Computed values

CoRu3Ni2Ga6 in I4mm; GGA-PBEsol; electronic DOS in a window of about ±0.4 eV centered on the Fermi energy 0.484 states/eV per atom; mixing enthalpy with respect to P4/mmm Co2NiGa3 and P4/mmm Ru2NiGa3 -0.564 meV per atom
C54-TiSi2, Rh_Ti center, 1 in 12; HSE; electronic DOS in a window of about ±0.4 eV centered on the Fermi energy 0.243 states/eV per atom
SrCa2Al, (110) surface slab, about 8 Å thick (on the ordered crystal's own axes), with Y for the outermost Ca; AM05; vacuum work function 2.36 eV
trigonal LiGaPb2O6 in P-31m, trigonal, (10-10) facet, 14.0 Å film; GGA-PBEsol; surface energy per unit area 1.22 J/m2
HfO2 in P42/nmc, (101) surface, 8.8 Å film; LDA; ionisation energy 7.04 eV
CaLaSi2 in Cmcm; GGA-PBEsol; θD^el 369.1 K
tetragonal Zr2Ti2CrN5 in I4mm, tetragonal, (110) facet, 4.4 Å film; r²SCAN (remark: not the ground state); surface energy per unit area 1.39 J/m2
triclinic Y3CuO6 in P-1, triclinic, (110) facet, 5.8 Å film; r2SCAN+D3(BJ); electron affinity (EA) 4.57 eV